Within PBE+D3(BJ), a neutral vacant Se site (VSe) (site 2 of 3) in ordered SnS0.5Se1.5 [P3m1] (24 atoms/cell) is found to have a calculated HOMO-LUMO gap of 0.101 eV.
Within DFT (PBE), a (0 1 0) slab of CoNa2O4Ru [C2/m] (film 4.5 angstroms in thickness) is found to have a maximum local spin moment of 2.299 Bohr magnetons.
Within DFT (r2SCAN), Ga substituting for Cd (GaCd) in cadmium diarsenide [I4_122] (1 of 8 replaced) is found to have an a-axis length of 7.998 Å, a c lattice constant of 4.739 Å, an average distance from the dopant site to its 4 nearest neighbors of 2.635 Å and an atomic volume change ΔΩ/Ω_0 of -0.774 %.
Within DFT (PBEsol), a (11-20) slab of MgTe3Zn2 [P3m1] (film 4.4 angstroms in thickness) is found to have an ionization energy of 5.58 eV.
A (1 0 0) slab of NbPS4 [I-4] (film 14.1 angstroms in thickness) was studied in hybrid DFT (HSE06) (remark: doubtful: the cells may differ in a second way, such as a distortion that only some of them made, so their differences needn't come from the stated change), where its calculated VBM–CBM gap equals 0.00 eV.
Within DFT (PBE), ordered Cd0.5Zn0.5O [P-4m2] is found to have an a-axis length of 3.413 Å and a c lattice constant of 4.954 Å.
A nanosheet of HfS3SeZr was studied in DFT (PBEsol), where its average distance from each atom to its closest neighbor equals 2.551 Å, its thickness between the outermost atoms equals 3.261 Å, its a-axis length equals 7.280 Å, its lattice parameter b equals 12.60 Å, its average distance between Se and its 3 nearest neighbours equals 2.660 Å and its average distance between S and its 3 nearest neighbours equals 2.540 Å.
Within DFT (PBEsol), the (010) surface of Pt2In3Al [Cmmm] (6.3 Å film) is found to have a work function Φ of 4.53 eV.